First-principles data

Task: estimate the rev-vdW-DF2 result for CH3CO* dissociation to CH2CO* + H* at the (111) surface of rhodium (remark: this method missed its lab check).
Answer: activation barrier from the adsorbed reactant 0.73 eV

Q: What does RPBE//rev-vdW-DF2 give for decomposition of surface-bound Ru(cyclo-CCHCHCHCHCH) to adsorbed Ru and adsorbed cyclo-CCHCHCHCHCH on ruthenium (0001)?
A: The activation barrier from the adsorbed reactant is 0.38 eV.